crystal & space group & system & method & remark & result \\
\hline
sinoite (disilicon dinitride oxide) & - & point defect Sn_Si & r²SCAN with HSE06 band edges & the host's gap may be too narrow & (0/2−) transition level above the valence band 4.74 eV; (0/2−) transition level below the conduction band 1.87 eV \\
beta-silicon nitride & - & V_N-P_Si complex, lowest-energy configuration for each charge state & HSE06 hybrid DFT & its two charges lie on unlike sites or axes; not checked against measurements & (0/3−) transition level above the valence band 4.23 eV; dε(0/-3)/dP, referenced to the VBM 27 meV/GPa; pressure coefficient of the depth of the (0/-3) charge transition level below the conduction band edge -13 meV/GPa \\
o-hafnium oxide & Pca2_1 & vanadium incorporated on the Hf sublattice & DD-RSH-CAM & less sure for a partly filled d or f shell; this method missed its lab check & (+/0) donor level above the valence band 1.86 eV; (+/0) donor level below the conduction band 5.25 eV; (0/−) acceptor level above the valence band 2.66 eV; (0/−) acceptor level below the conduction band 4.45 eV; (−/2−) double acceptor level above the valence band 5.19 eV; (−/2−) double acceptor level below the conduction band 1.91 eV \\
rhombohedral indium gallium zinc oxide & R3m & point defect Mg_i & HSE06 + a hydrogenic model with r²SCAN's band mass & a lower state may be missing; the host's gap may be too narrow; this method missed its lab check & (2+/+) double donor level above the valence band 2.93 eV; (2+/+) double donor level below the conduction band 0.11 eV; (+/0) donor level above the valence band 3.01 eV; (+/0) donor level below the conduction band 0.03 eV \\
isolated platinum adatom on an unsupported 2H-MoTe2 monolayer & - & - & r²SCAN+rVV10+SOC & the same atoms are lower as another defect; such values missed their lab check & (0/−) acceptor level above the valence band 1.32 eV; (0/−) acceptor level below the conduction band -0.29 eV; absolute (0/-1) transition level (vacuum level = 0) -3.62 eV \\
3C-SiC & F-43m & Co on C's site & HSE06 hybrid DFT & less sure for a partly filled d or f shell; this method missed its lab check & (2+/+) double donor level above the valence band 0.75 eV; (2+/+) double donor level below the conduction band 1.48 eV \\
extra Mg atom in porous OSG (SiCOH) with CH3:Si = 2:3 & - & averaged over the lowest-energy site in each cell & HSE06 on r²SCAN geometries & not checked against measurements; the glass is a bond-switching model & (2+/0) transition level above the valence band 3.95 eV \\
C on Se's site beside a vacancy of Se in the same plane in free-standing monolayer 2H-WSe2 & - & - & rev-vdW-DF2 & such values missed their lab check & (0/−) acceptor level above the valence band 0.96 eV; (0/−) acceptor level below the conduction band 0.64 eV; absolute (0/-1) transition level (vacuum level = 0) -4.36 eV; (−/2−) double acceptor level above the valence band 1.84 eV; (−/2−) double acceptor level below the conduction band -0.24 eV; absolute (-1/-2) transition level (vacuum level = 0) -3.47 eV \\